Computed values

monoclinic AlGaAsP in Pm, No. 6, -4.5% uniaxial strain parallel to [010] by DFT-PBE => hole effective mass mh* harmonically averaged over directions 0.226 m_0
trigonal CdPbS2 in P3m1, No. 156, under an applied pressure of 0.5 GPa by WC => hole effective mass mh* harmonically averaged over directions 0.759 m_0
trigonal Mg4GeSiO8 in P3m1, No. 156 by DFT-PBEsol => hole effective mass mh* harmonically averaged over directions 3.572 m_0, Voigt–Reuss–Hill shear modulus 65.71 GPa, Hill-averaged Young's modulus 166.2 GPa, single-crystal elastic constant C11 174.5 GPa, single-crystal elastic constant C12 76.50 GPa
hexagonal YSeH in P-6m2, No. 187, biaxially strained by +1% in the (0001) plane by revPBE => hole effective mass mh* harmonically averaged over directions 0.224 m_0, strain energy per atom 1.640 meV/atom, mean in-plane normal stress in the tension-positive convention 1.882 GPa